DFT results

Task: estimate the hybrid DFT (HSE06) result for InZn2AgSe4 (I-42m, tetragonal) (under biaxial strain of -1.5% in the (001) plane).
Answer: lowest optical phonon frequency at Γ (imaginary shown as negative) 47.54 cm⁻¹